rock-salt ScS in Fm-3m by PBEsol -> bulk modulus B 111 GPa